Calculated properties

BaEr₂Te₄ (space group Pnma), (100) surface plane | r2SCAN+rVV10 | surface energy: 0.56 J/m²
CaBi₂Te₄ (space group R-3m), (0001) surface plane | r2SCAN+rVV10 | surface energy: 0.15 J/m²
La₁₇CrSn₆O₃₆ (space group P1), (001) surface plane | DFT-r2SCAN | surface energy: 0.53 J/m²
cubic antiperovskite Sr₃AsN, (110) surface plane | DFT-r2SCAN (remark: may be polar) | surface energy: 1.31 J/m²
TaRu3 (space group P-6m2), (10-12) surface | DFT-r2SCAN | surface energy: 2.68 J/m²
FeSi₂₆C₂₇ (space group F-43m), (100) surface plane | DFT-r2SCAN | surface energy: 3.67 J/m²
Zr₅Sn₃S (space group P6₃/mcm), (10-11) surface plane | DFT-r2SCAN | surface energy: 1.55 J/m²
Tb2Pt9Ge3 (space group C2/c), (010) surface | DFT-r2SCAN | surface energy: 1.49 J/m²